Formula  Case  Method  Remark  Harmonic free energy of adsorption at 10 Pa (200 °C) [eV]  Harmonic free energy of adsorption at 10 Pa (300 °C) [eV]  Harmonic free energy of adsorption at 10 Pa (400 °C) [eV]
CH3OH surface species on an WSi2(112) slab (tetragonal, Si-terminated)  -  rev-vdW-DF2  this method missed its lab check on binding energies  0.48  0.72  0.95
cyclo[CH2CH2CH2CHCH]* on Si-terminated hexagonal MoSi2(10-11)  -  optB88-vdW//rev-vdW-DF2  the same calculation in rev-vdW-DF2 missed its lab check on binding energies  -0.06  0.22  0.50
adsorbed IrF5 on Al/Ir-terminated IrAl(110)  -  optB88-vdW//rev-vdW-DF2  the same calculation in rev-vdW-DF2 missed its lab check on binding energies; some starts fell apart, so it may be short-lived  -4.79  -4.49  -4.18
CH3F adsorbed on Rh(111)  -  optB88-vdW//rev-vdW-DF2  the same calculation in rev-vdW-DF2 missed its lab check on binding energies  0.70  0.89  1.08
surface-bound SiH3I on (210)-oriented HfSi (silicon termination, axial lengths b < c < a)  -  RPBE//rev-vdW-DF2  the same calculation in rev-vdW-DF2 missed its lab check on binding energies; some starts fell apart, so it may be short-lived  0.28  0.53  0.79
Cu(111) with adsorbed CH3CH(CH3)OH  -  r2SCAN+rVV10//rev-vdW-DF2  the same calculation in rev-vdW-DF2 missed its lab check on binding energies  0.47  0.71  0.94
Al(CH3CH(CH2)CH3)F2* on Al-terminated Al3Ta(110)  -  r2SCAN+rVV10//rev-vdW-DF2  the same calculation in rev-vdW-DF2 missed its lab check on binding energies  -1.14  -0.85  -0.56
CH3Cl adsorbed on W(110)  -  r2SCAN+rVV10//rev-vdW-DF2  the same calculation in rev-vdW-DF2 missed its lab check on binding energies  0.32  0.53  0.74
Ru(EtCp)(dmpd) adsorbed on Ru(10-11)  dmpd: 2,4-dimethylpentadienyl  optB88-vdW//rev-vdW-DF2  the same calculation in rev-vdW-DF2 missed its lab check on binding energies  -0.45  -0.16  0.13
SiFI3 adsorbed on Si-terminated IrSi(011) (axes b < a < c)  -  r2SCAN+rVV10//rev-vdW-DF2  the same calculation in rev-vdW-DF2 missed its lab check on binding energies; some starts fell apart, so it may be short-lived  0.44  0.70  0.96
adsorbed SiI4 on Ni/Si-terminated NiSi(111)  -  optB88-vdW//rev-vdW-DF2  the same calculation in rev-vdW-DF2 missed its lab check on binding energies; some starts fell apart, so it may be short-lived  0.42  0.68  0.94
Mo(111) slab with adsorbed atomic Cl  -  RPBE//rev-vdW-DF2  the same calculation in rev-vdW-DF2 missed its lab check on binding energies  -2.94  -2.75  -2.55
Ir(111) with adsorbed N2O  -  r2SCAN+rVV10//rev-vdW-DF2  the same calculation in rev-vdW-DF2 missed its lab check on binding energies  0.41  0.66  0.90
C2H4 adsorbed on Al/Rh-terminated RhAl(110)  -  optB88-vdW//rev-vdW-DF2  the same calculation in rev-vdW-DF2 missed its lab check on binding energies  0.16  0.39  0.62
cyclo-CH2CH2CH2CHCH_ads at the Co(0001) surface  -  r2SCAN+rVV10//rev-vdW-DF2  the same calculation in rev-vdW-DF2 missed its lab check on binding energies  -0.06  0.22  0.49
SiCl2I2 adsorbed on the Si-terminated C54 TiSi2(111) surface  -  optB88-vdW//rev-vdW-DF2  the same calculation in rev-vdW-DF2 missed its lab check on binding energies  0.64  0.91  1.17
CH3NCCH2* on mixed Ru/Si-terminated RuSi(110) (CsCl structure)  -  rev-vdW-DF2  this method missed its lab check on binding energies  -0.35  -0.05  0.25
NiCl2 on Ni-terminated delta-Ni2Si(100) (axes b < a < c)  -  RPBE//rev-vdW-DF2  the same calculation in rev-vdW-DF2 missed its lab check on binding energies  -1.44  -1.17  -0.91
TaCl3 adsorbed on Si-terminated TaSi2(10-12)  -  r2SCAN+rVV10//rev-vdW-DF2  the same calculation in rev-vdW-DF2 missed its lab check on binding energies; the surface itself rearranges  -3.07  -2.79  -2.51
Al(CH3CH(CH2)CH3)2F adsorbate on the aluminum-terminated (110) face of gamma-TiAl  -  optB88-vdW//rev-vdW-DF2  the same calculation in rev-vdW-DF2 missed its lab check on binding energies  -0.29  0.01  0.31
(CH3)2NNH2 adsorbed on N/Ti-terminated TiN(100)  -  optB88-vdW//rev-vdW-DF2  the same calculation in rev-vdW-DF2 missed its lab check on binding energies  0.12  0.39  0.66
adsorbate cyclo[CH(SiCl3)CHCHCHCH] on a CoSi(100) slab with Co and Si both in the terminating layer  -  rev-vdW-DF2  this method missed its lab check on binding energies  -0.13  0.17  0.46
CH3OH adsorbate on NiSi2(111), Si-terminated  -  optB88-vdW//rev-vdW-DF2  the same calculation in rev-vdW-DF2 missed its lab check on binding energies  0.69  0.92  1.15
CH2NH adsorbed on Al-terminated RuAl(100)  -  rev-vdW-DF2  this method missed its lab check on binding energies  -0.43  -0.16  0.11